Simulation summary

According to r2SCAN+rVV10, polar orthorhombic (Pca21) ZrO2 with Ba on 3.12% of the cation sites and compensating vacancies on 1.56% of the O sites (uniform switching through the tetragonal structure, (111) film, ε_biax = +2%, one quasirandom Zr31BaO63 cell) (remark: not checked against measurements; the reversed state isn't stable) has a barrier to reach the tetragonal phase of 23.7 meV per formula unit.